DFT results

GGA-PBEsol predicts that Ti3TaMg2C2 (P3m1) has an elastic constant C33 of 185.3 GPa, an elastic constant C44 of 31.52 GPa, a VRH Poisson's ratio of 0.278, a polycrystalline P-wave velocity of 5.871 km/s, a transverse acoustic velocity vT in polycrystalline form of 3.255 km/s and a θD^el of 436.0 K.

GGA-PBEsol predicts that CaCo2Pb2 (I4/mmm) has an elastic constant C33 of 117.0 GPa, an elastic constant C44 of 21.41 GPa, a VRH Poisson's ratio of 0.360, a polycrystalline P-wave velocity of 3.391 km/s, a transverse acoustic velocity vT in polycrystalline form of 1.584 km/s and a θD^el of 193.4 K.

GGA-PBEsol gives NaScSe2 (P63/mmc) an elastic constant C33 of 78.90 GPa, an elastic constant C44 of 16.81 GPa, a VRH Poisson's ratio of 0.273, a polycrystalline P-wave velocity of 4.399 km/s, a transverse acoustic velocity vT in polycrystalline form of 2.460 km/s and a θD^el of 287.8 K.

r²SCAN gives Nb4CrCuB4 (P4/m) an elastic constant C33 of 450.6 GPa, an elastic constant C44 of 223.7 GPa, a VRH Poisson's ratio of 0.221, a polycrystalline P-wave velocity of 8.020 km/s, a transverse acoustic velocity vT in polycrystalline form of 4.801 km/s and a θD^el of 702.1 K.

HSE06+D3 gives AlSCl (R3m) an elastic constant C33 of 19.98 GPa, an elastic constant C44 of 3.31 GPa and a VRH Poisson's ratio of 0.267.

GGA-PBEsol gives RbTlZn2Sb2 (P-3m1) an elastic constant C33 of 30.30 GPa, an elastic constant C44 of 13.71 GPa, a VRH Poisson's ratio of 0.261, a polycrystalline P-wave velocity of 2.979 km/s, a transverse acoustic velocity vT in polycrystalline form of 1.694 km/s and a θD^el of 179.9 K.

GGA-PBEsol predicts that Mg4Ta2Pd3Ir3 (P4/mmm) has an elastic constant C33 of 169.8 GPa, an elastic constant C44 of 101.5 GPa, a VRH Poisson's ratio of 0.301, a polycrystalline P-wave velocity of 4.382 km/s, a transverse acoustic velocity vT in polycrystalline form of 2.337 km/s and a θD^el of 312.8 K.

GGA-PBEsol gives YSc2InN (P4/mmm) an elastic constant C33 of 228.9 GPa, an elastic constant C44 of 71.32 GPa, a VRH Poisson's ratio of 0.200, a polycrystalline P-wave velocity of 6.246 km/s, a transverse acoustic velocity vT in polycrystalline form of 3.823 km/s and a θD^el of 473.1 K.

GGA-PBEsol gives LaRhSiP (P4/nmm) an elastic constant C33 of 183.7 GPa, an elastic constant C44 of 41.88 GPa, a VRH Poisson's ratio of 0.273, a polycrystalline P-wave velocity of 5.398 km/s, a transverse acoustic velocity vT in polycrystalline form of 3.017 km/s and a θD^el of 372.5 K.

GGA-PBEsol gives Ti2Mo5 (I4/mmm) an elastic constant C33 of 350.4 GPa, an elastic constant C44 of 74.25 GPa, a VRH Poisson's ratio of 0.319, a polycrystalline P-wave velocity of 6.189 km/s, a transverse acoustic velocity vT in polycrystalline form of 3.189 km/s and a θD^el of 428.6 K.

GGA-PBEsol predicts that ordered CdSe0.25Te0.75 (P3m1) (in the Cd4STe3 lattice) has an elastic constant C33 of 78.75 GPa, an elastic constant C44 of 10.85 GPa, a VRH Poisson's ratio of 0.378, a polycrystalline P-wave velocity of 3.352 km/s, a transverse acoustic velocity vT in polycrystalline form of 1.484 km/s and a θD^el of 157.4 K.

HSE predicts that β-molybdenum digermanide (I4/mmm) has an elastic constant C33 of 397.8 GPa, an elastic constant C44 of 173.3 GPa, a VRH Poisson's ratio of 0.170, a polycrystalline P-wave velocity of 6.667 km/s, a transverse acoustic velocity vT in polycrystalline form of 4.204 km/s and a θD^el of 560.5 K.

GAM gives Na3TaSe4 (I-42m) an elastic constant C33 of 23.16 GPa, an elastic constant C44 of 6.12 GPa, a VRH Poisson's ratio of 0.372, a polycrystalline P-wave velocity of 2.704 km/s, a transverse acoustic velocity vT in polycrystalline form of 1.221 km/s and a θD^el of 126.8 K.

GGA-PBEsol predicts that RuNi3Al4 (P4/mmm) has an elastic constant C33 of 263.6 GPa, an elastic constant C44 of 130.8 GPa, a VRH Poisson's ratio of 0.276, a polycrystalline P-wave velocity of 6.902 km/s, a transverse acoustic velocity vT in polycrystalline form of 3.838 km/s and a θD^el of 554.1 K.

HSE predicts that SrMnTeO6 (P312) has an elastic constant C33 of 128.2 GPa, an elastic constant C44 of 42.98 GPa, a largest atomic spin magnetic moment of 2.750 μ_B, a VRH Poisson's ratio of 0.285, a polycrystalline P-wave velocity of 6.026 km/s and a transverse acoustic velocity vT in polycrystalline form of 3.304 km/s.

HSE gives V4Fe2NiPtSn4 (I-4) an elastic constant C33 of 276.3 GPa, an elastic constant C44 of 33.57 GPa, a VRH Poisson's ratio of 0.390, a polycrystalline P-wave velocity of 5.037 km/s, a transverse acoustic velocity vT in polycrystalline form of 2.141 km/s and a θD^el of 282.8 K.

GGA-PBEsol gives ordered Si0.5Ge0.5 (P-6m2) an elastic constant C33 of 188.0 GPa, an elastic constant C44 of 44.20 GPa, a VRH Poisson's ratio of 0.219, an empirically estimated Vickers hardness of 8.496 GPa, a polycrystalline P-wave velocity of 6.303 km/s and a transverse acoustic velocity vT in polycrystalline form of 3.780 km/s.

GGA-PBEsol gives AgAlSe2 (P42/m) an elastic constant C33 of 46.08 GPa, an elastic constant C44 of 1.90 GPa, a VRH Poisson's ratio of 0.308, a polycrystalline P-wave velocity of 2.026 km/s, a transverse acoustic velocity vT in polycrystalline form of 1.068 km/s and a θD^el of 117.0 K.

GGA-PBEsol predicts that SrMg2Cu2 (I4/mmm) has an elastic constant C33 of 75.28 GPa, an elastic constant C44 of 22.39 GPa, a VRH Poisson's ratio of 0.317, a polycrystalline P-wave velocity of 4.244 km/s, a transverse acoustic velocity vT in polycrystalline form of 2.197 km/s and a θD^el of 263.5 K.

HSE gives Mg2Pt9Pd (P4/mmm) an elastic constant C33 of 300.2 GPa, an elastic constant C44 of 94.38 GPa, a VRH Poisson's ratio of 0.343, a polycrystalline P-wave velocity of 4.302 km/s, a transverse acoustic velocity vT in polycrystalline form of 2.103 km/s and a θD^el of 285.1 K.

r²SCAN predicts that Ti5Li3 (P4/mmm) has an elastic constant C33 of 66.70 GPa, an elastic constant C44 of 15.86 GPa, a VRH Poisson's ratio of 0.385, a polycrystalline P-wave velocity of 4.613 km/s, a transverse acoustic velocity vT in polycrystalline form of 1.998 km/s and a θD^el of 255.5 K.

HSE predicts that ordered LaRh2Ga0.5Al1.5 (P-4m2) has an elastic constant C33 of 177.8 GPa, an elastic constant C44 of 25.99 GPa, a VRH Poisson's ratio of 0.368, a polycrystalline P-wave velocity of 4.757 km/s, a transverse acoustic velocity vT in polycrystalline form of 2.174 km/s and a θD^el of 274.7 K.

r²SCAN predicts that Ir4Cd3Si (I4/mmm) has an elastic constant C33 of 241.6 GPa, an elastic constant C44 of 35.52 GPa, a VRH Poisson's ratio of 0.386, a polycrystalline P-wave velocity of 4.184 km/s, a transverse acoustic velocity vT in polycrystalline form of 1.802 km/s and a θD^el of 242.8 K.

HSE gives LaCoAl6 (P4/mmm) (in the LaCoGa6 lattice) an elastic constant C33 of 201.4 GPa, an elastic constant C44 of 52.61 GPa, a VRH Poisson's ratio of 0.253, a polycrystalline P-wave velocity of 6.610 km/s, a transverse acoustic velocity vT in polycrystalline form of 3.800 km/s and a θD^el of 479.4 K.